DFT results

- MgHgSi2N4 [I-4, tetragonal], (213) face: r²SCAN (remark: may be polar) surface formation energy 2.2 J m⁻²
- Zr6Os4Hg3 [I4/mmm, tetragonal]: r²SCAN bulk modulus K 136 GPa
- BaAl2C2 [P-3m1, trigonal]: r²SCAN bulk modulus K 111 GPa
- ZrNiSi [Pnma, orthorhombic]: r²SCAN theoretical band-gap energy 0.0 eV
- Sc2Ta7O2 [I4/mmm, tetragonal]: r²SCAN Wulff-averaged surface energy 1.76 J m⁻², percentage area of the main crystallographic form in the equilibrium habit 43 %, Wulff shape flatness 1.66, elongation of the Wulff polyhedron 1, particle sphericity from the Wulff construction 0.86, nanoparticle formation energy (size 5 nm) -0.827 eV atom⁻¹
- NiV2O6 [C2/m]: r2SCAN+U bulk modulus K 36 GPa
- Ta2O5 [C2/m, monoclinic]: a learned potential, on slabs that it relaxed and DFT didn't area-weighted surface energy of the Wulff shape (MLIP-relaxed slabs, no DFT relaxation) 1.00 J m⁻², Wulff area fraction of the main facet family from slabs relaxed with a machine-learning potential but not with DFT 43 %, Wulff shape flatness (MLIP-relaxed slabs, no DFT relaxation) 2.01, Wulff shape elongation (MLIP-relaxed slabs, no DFT relaxation) 1.44, Wulff shape sphericity (MLIP-relaxed slabs, no DFT relaxation) 0.79
- Hf3PdSb7 [P21/m, monoclinic]: r²SCAN D_calc 9.72 g/cc, energy above the convex hull of competing phases 15 meV atom⁻¹, cohesive energy per atom 4.19 eV atom⁻¹, electronic density of states at the Fermi level N(EF) 0.29 per eV per atom
- Pd2SbTe6 [R-3]: r2SCAN+rVV10 bulk modulus K 61 GPa
- Na2TiMo3N6 [P63/mcm]: r²SCAN E_form -0.9 eV atom⁻¹
- CaInGe2Te4 [R-3m, rhombohedral], (01-15) face: r²SCAN vacuum work function 4.4 eV
- InPO4 [Imma]: r²SCAN modulus of rigidity (G) 48 GPa, E-modulus 123 GPa
- bixbyite-type Bi2O3: r²SCAN theoretical band-gap energy 2.1 eV [experiment: Bi2O3 (α): band gap 2.85 eV (indirect)]
- Mg2Ti2Pt3 [I4/mmm, tetragonal]: PBEsol E_form -0.7 eV atom⁻¹
- Gd10Lu3Sc3O24 [P-1, triclinic]: r²SCAN magnetic moment per atom 0.0 Bohr magnetons per atom
- HfNiB [Pnma, orthorhombic], (210) face, spin-restricted: r²SCAN surface formation energy 2.4 J m⁻²